First-principles data

Within r²SCAN, a FeB2(210) slab (space group Pnma) (non-spin-polarized) is found to have a surface energy of 2.77 J/m2.